DFT results

Task: estimate the harmonic transition-state theory on optB88-vdW//rev-vdW-DF2 result for the reaction AlH3(N(CH3)3)* → AlH2(N(CH3)3)* + H* on Rh(111) precovered with 1.3 hfac per nm² (1.57 nm² cell, hfac: hexafluoroacetylacetonate) (remark: the same calculation in rev-vdW-DF2 missed its lab check on clean surfaces' barriers; may be too fast, as any rise to the separated fragments isn't counted).
Answer: base-10 logarithm of the reaction probability per incident gas molecule at 300 °C, if not blocked by the layer 0.0

Q: What does DD-RSH-CAM give for a molybdenum interstitial defect (Mo_i) in luzonite Ga0.75Al0.25As (ordered alloy) (remark: a lower state may be missing; this method missed its lab check on levels)?
A: The ZPL energy for electron capture by the +1 charge state is 0.95 eV, the lattice relaxation energy for electron capture by the +1 charge state is 0.15 eV, the ⟨ħω⟩ (e⁻ capture, initial q = +1) is 26 meV, the HR factor S, lower limit (e⁻ capture, charge state +1) is 5.7, the classical barrier height Eb for radiationless electron capture at defect charge +1 is 1.09 eV and the free-to-bound emission peak (radiative electron capture, initial q = +1) is 0.81 eV.

Q: What does PBEsol on r2SCAN geometries give for one impact of a neutral 50 eV Ar atom on bare Cu(111) slab (normal incidence, impact line 0.71 Å from one top Cu atom and 1.90 Å from another top Cu atom, slab at 0 K) (remark: not checked against measurements; one trajectory, not a mean)?
A: The residual energy change ΔE (relaxed slab and departed species at rest minus unperturbed slab and free projectile) is 1.93 eV.

Task: estimate the rev-vdW-DF2 result for the band of the antisymmetric C-H stretch of CH3 bonded to three Mo (the lower in wavenumber of 2 such; one mode per cell) at the reacting site before the step Me* + H* → CH4 (earlier: CH4 dissociates at a bond to H) on clean (110) surface of molybdenum (in-plane cell area of 1.1 nm²).
Answer: d_avg of the bonds involved in the stretching mode 1.128 Å